{"compound": "AlAs", "space_group": "F-43m", "system": "tensile axis ∥ [221], all other σ_ij = 0", "method": "PBEsol", "remark": "not checked against measurements", "engineering strain corresponding to the ideal tensile strength [%]": 20}
{"compound": "H interstitial in amorphous In-Y-O (In:Y = 5:1)", "method": "HISS", "remark": "a learned potential made the glass; not checked against measurements; some of its traps are shallow in r2SCAN, and may ionise in a larger cell", "site-to-site standard deviation of the energy difference between the OH configuration with two adjacent trapped electrons and the hydride configuration (q = -1) [eV]": 0.37}
{"compound": "pre-reaction complex of the gas-phase ligand exchange Ti(CH3)Cl3 + AlI3 → TiCl3I + Al(CH3)I2", "system": "singlet spin state", "method": "ωB97X-D3(BJ)", "Al–C distance (bond formed in the reaction) [Å]": 4.13, "Mayer bond order of the Al–C bond formed in the reaction": 0.00}
{"compound": "amorphous Ga-Zn-O with Ga:Zn = 5:1", "system": "O atom (bonded to 2 Ga and 1 Zn; 2.88 Å from the defect) at an O vacancy (charge 0; the missing O was bonded to 3 Ga; nearest metals Ga at 1.5 Å, Ga at 1.7 Å, Ga at 2.9 Å, Ga at 3.0 Å and Zn at 3.5 Å)", "method": "HSE06 on r2SCAN geometries", "remark": "such values missed their lab check; a learned potential made the glass", "¹⁷O C_Q [MHz]": 5.24}
{"compound": "organosilicate glass (SiCOH) with one methyl group to each Si (modelled as Si22C22O33H66)", "system": "reaction Si-CH3 + HBr → Si-Br + CH4 of one molecule with one Si-CH3 bond, at one 1.84 Å bond picked as typical, with the attacked Si bonded to O at 1.63, O at 1.63, O at 1.63 and C at 1.84 Å, and the leaving C to 3 H and 1 Si at angles of 111°, 111° and 111° to the bond", "method": "rev-vdW-DF2 on r2SCAN+rVV10 geometries", "remark": "not checked against measurements; the glass is a bond-switching model", "energy of the unreacted molecule adjacent to the bond vs. the isolated molecule and guest-free glass [eV]": -0.07}
{"compound": "O_N substitutional defect near the Al2O3/GaN(0001) interface", "system": "Al2O3/GaN interface 1, gallium-polar (0001) orientation of the GaN, 0.9 Å into the GaN", "method": "HISS", "remark": "one site in one model; one charge is only metastable; the same calculation in HSE06 missed its lab check", "E_t − E_v (+1/0), GaN [eV]": 4.23}
{"compound": "diamond-cubic Ge", "space_group": "Fd-3m", "system": "N on Ge's site next to a vacancy of Ge, at the measured lattice, charge -2, spin 1/2, about Cs symmetry, nucleus: N with 3 Ge at 1.94 to 1.95 Å, part of the defect, 4.18 Å from the atom with the most spin", "method": "r2SCAN on HSE06 geometries", "remark": "probably depends on the cell's size; sensitive to the k-mesh", "¹⁴N NQCC [MHz]": -4.57, "net unpaired spin inside the atomic Voronoi polyhedron [electrons]": 0.005}
{"compound": "monoclinic HfO2", "space_group": "P21/c", "system": "Be-on-Hf substitution, charge -1, spin 1/2, about C1 symmetry, nucleus: Hf with 7 O at 2.02 to 2.34 Å, 2.11 Å from the atom with the most spin", "method": "DD-PBE0 on HSE06 geometries", "remark": "this charge is never the stable one; the isotropic part lacks core polarization", "isotropic hyperfine coupling constant of ¹⁷⁷Hf [MHz]": -32.4, "dipolar ¹⁷⁷Hf hyperfine coupling constant T (A∥ = a_iso + 2T) [MHz]": 1.13}
{"compound": "CH2OH* → CH2* + OH* on Al/Ru-terminated RuAl(110)", "method": "harmonic transition-state theory on optB88-vdW//rev-vdW-DF2", "remark": "the same calculation in rev-vdW-DF2 missed its lab check on barriers", "log10 k_f(200 °C) in s⁻¹": 12.0, "log10 k_f(300 °C) in s⁻¹": 12.2, "log10 k_f(400 °C) in s⁻¹": 12.4, "log10 of the site-normalized backward rate constant in s⁻¹ at unit coverages, 300 °C": 1.3}
{"compound": "isolated Al2O3(001) slab of 6 cation layers built from the θ phase (C2/m)", "system": "indexed using lattice parameters 11.8, 2.9 and 5.6 Å, applied biaxial strain of -2%, nothing adsorbed", "method": "r2SCAN+rVV10", "remark": "not checked against measurements; the k-mesh can miss a band edge", "electron affinity measured from the bulk E_C to the mean of the two surface vacuum levels [eV]": 4.55}
{"compound": "IrSi", "space_group": "Pnma", "system": "Zn in an interstitial position", "method": "optB86b-vdW on r2SCAN geometries", "remark": "not checked against measurements", "dissolution energy of Zn, referenced to bulk Zn [eV]": 2.06}
{"compound": "ZB GaAs", "system": "Ti in an interstitial position, total spin moment of 2 μB in the +2 charge state and 3 μB in the +1 charge state", "method": "DD-r2SCAN", "remark": "such values missed their lab check", "Franck–Condon energy E_FC in final charge state +2, from the ground-state geometry of initial charge state +1 [eV]": 0.11, "S_HR in charge state +2, from the geometry of charge state +1": 6.2, "effective vibrational quantum ħΩ at charge +2 along the generalized coordinate Q between charge states +2 and +1 [meV]": 17, "Franck–Condon energy E_FC in final charge state +1, from the ground-state geometry of initial charge state +2 [eV]": 0.12, "S_HR in charge state +1, from the geometry of charge state +2": 6.1, "effective vibrational quantum ħΩ at charge +1 along the generalized coordinate Q between charge states +2 and +1 [meV]": 18}
{"compound": "hydroxylated (0001) surface of hexagonal La2O3 with 10.0 OH groups per nm²", "system": "F atom (bonded to 3 La of the surface) of reacted XeF2 (split into Xe (with no bond to the surface) and 2 × F (on La)), adsorbate coverage of 0.83 per nm²", "method": "HSE06 ΔSCF on r2SCAN+rVV10 geometries", "remark": "not checked against measurements; one of several forms of this termination; the surface is metastable, as it has a lower form; other products may be lower; a little less sure, as it converged slowly", "ΔBE(F 1s) vs. F bonded to Xe in XeF2(g) [eV]": -3.88}
{"compound": "aqueous-phase oxidative attack of H2O2 on the Ge–Ge bond of a Ge(OH)F2-GeH3 cluster representing germanium", "system": "extra explicit H2O: 3, etchant: 1 mol/L, reaction type: multistep oxidation", "method": "ωB97M-V/C-PCM//B3LYP-D4", "remark": "this method missed its lab check; in ωB97M-V/SMD it lies below a neighboring minimum, so is no barrier from that side", "TS2 free energy referenced to the free reactants (H-transfer step, T = 25 °C) [kJ mol⁻¹]": 22.0}
{"compound": "amorphous Ga-Zn oxide (Ga:Zn = 2:1)", "system": "O atom (neighbours Ga at 1.87 Å (which has 5 O), Ga at 1.92 Å (3 O), Zn at 1.93 Å (4 O); 3.07 Å from the defect) at an O vacancy (charge 0; the missing O was bonded to 3 Ga; nearest metals Ga at 1.6 Å, Ga at 1.7 Å, Ga at 2.4 Å, Ga at 2.8 Å and Zn at 3.1 Å), 1 eV broadening, energy scale calibrated to ZnO's measured peak", "method": "r2SCAN with half a core hole", "remark": "not checked against measurements; a learned potential made the glass; includes a lasting rearrangement of the glass", "O K-edge absorption cross section at the 1st of 2 peaks [Mb]": 1.35, "O K-edge XAS intensity at the top of peak 2 of 2 (as a cross section) [Mb]": 0.78}
{"compound": "HfSiO4", "space_group": "I41/amd", "system": "Ti-on-Hf substitution adjacent to a missing O atom, -2 charge state, spin-1, near-Cs symmetry", "method": "PBEsol on HSE06 geometries", "sum of Hf atomic spin populations [electrons]": 0.14, "sum of O atomic spin populations [electrons]": 0.26, "sum of Si atomic spin populations [electrons]": 0.10, "sum of Ti atomic spin populations [electrons]": 1.50}
{"compound": "HF-induced splitting of Ge(SiH3)(OH)2-SiH3 (SiGe model cluster) at its Ge–Si bond under aqueous conditions", "system": "no further explicit waters, etchant at 1 mol/L, direct path with no adduct", "method": "ωB97M-V/SMD//B3LYP-D4", "remark": "this method missed its lab check", "relative electronic energy of the pre-reactive complex (separated reactants set to zero) [kJ mol⁻¹]": -38.2, "E_rel(TS) vs. separated reactants, Ge-F forming, Ge-Si breaking, H transferred [kJ mol⁻¹]": 148.4, "electronic energy of the product complex relative to the isolated reactants [kJ mol⁻¹]": -78.1}
{"compound": "gaseous SbS2", "system": "name: antimony disulfide", "method": "G0W0@ωB97X-D3(BJ)//ωB97X-D3(BJ)", "remark": "not checked against measurements", "binding energy of occupied level 1 counted down from the HOMO, degenerate levels counted once [eV]": 9.3, "binding energy of occupied level 2 counted down from the HOMO, degenerate levels counted once [eV]": 9.7, "binding energy of occupied level 3 counted down from the HOMO, degenerate levels counted once [eV]": 9.9, "binding energy of occupied level 4 counted down from the HOMO, degenerate levels counted once [eV]": 11.1, "binding energy of occupied level 5 counted down from the HOMO, degenerate levels counted once [eV]": 11.5, "binding energy of occupied level 6 counted down from the HOMO, degenerate levels counted once [eV]": 11.9}
{"compound": "4H-SiC", "system": "Mg-on-Si substitution adjacent to a Sc-on-Si substitution, minimum-energy configuration at every charge state", "method": "r2SCAN", "remark": "the spin is unsure; not checked against measurements", "minimum principal component of the elastic dipole tensor for q = 0 (positive = expansive) [eV]": 19.7, "second-largest principal component of the elastic dipole tensor for charge state 0 (positive if the defect expands the lattice) [eV]": 25.3, "largest eigenvalue of the defect force-dipole tensor at charge 0 (positive when the defect expands the lattice) [eV]": 25.9}
{"compound": "cubic Y2O3", "space_group": "Ia-3", "system": "Al on Y's site next to a vacancy of O, charge -2, C1 symmetry, atom: the defect's Al, with 2 O as neighbours", "method": "r2SCAN", "∠(O–Al–O) [deg]": 105}
{"compound": "the reaction Ru(CH3)Cp(CO)2* → Ru(CH3)Cp(CO)* + CO* on Ru(0001) precovered with 10.1 H per nm²", "system": "1.59 nm² cell", "method": "r2SCAN+rVV10//rev-vdW-DF2", "remark": "the same calculation in rev-vdW-DF2 missed its lab check on clean surfaces' barriers; the search may have missed a lower arrangement of the layer", "activation energy (E_a) relative to the adsorbed reactant state [eV]": 0.27, "apparent activation energy relative to the gas-phase reactant [eV]": -2.70, "change in transition-state energy from the clean surface, with both energies relative to the gas [eV]": 0.43}
{"compound": "reaction Co(CO)3(NO)* → Co(CO)2(NO)* + CO* on Al/Co-terminated CoAl(110) precovered with 4.4 H per nm²", "system": "cell cross-section 0.91 nm^2", "method": "RPBE//rev-vdW-DF2", "activation energy (E_a) relative to the adsorbed reactant state [eV]": 0.08, "apparent activation energy relative to the gas-phase reactant [eV]": -1.02, "change in transition-state energy from the clean surface, with both energies relative to the gas [eV]": 0.07}
{"compound": "amorphous oxide with a metal composition of In:Ga:Zn = 3:2:1", "system": "O atom (of a hydroxyl; neighbours In at 2.17 Å (which has 6 O), In at 2.19 Å (6 O), In at 2.34 Å (5 O); H at 0.992 Å; 0.99 Å from the defect) at interstitial H (charge -1; as a hydroxyl; nearest metals In at 2.5 Å, In at 2.6 Å, Ga at 2.6 Å, In at 2.6 Å and In at 2.8 Å)", "method": "LAK ΔSCF on r2SCAN geometries", "remark": "a learned potential made the glass; it may ionize in a larger cell; metals trap two of the electrons, and in HSE06 such forms are almost never as stable as charge +1; without the cell's charged background, about 0.2 eV higher per unit of positive charge", "O 1s BE shift vs. mean O BE of the defect-free film [eV]": 1.10}
{"compound": "interstitial Si near the interface of Si4O5N2 on Si(001)", "system": "0.3 Å into amorphous Si4O5N2 from interface 1, bonded to 1 N + 3 Si at charge +2 and to 1 O + 2 Si at charge -2", "method": "HSE06", "remark": "one site in one model; one charge is only metastable; includes a wider rearrangement of the stack; the defect moves or rebonds away from this site; not converged with the cell's size; this method missed its lab check; includes rebonding", "vertical trap level E_T − E_V(Si) for charge +1 → 0 [eV]": 1.07, "E_relax after vertical transition (+1 → 0) [eV]": 2.22, "ΔQ = (Σ m_i ΔR_i²)^½ between charge states +1 and 0 [amu^½ Å]": 24.5}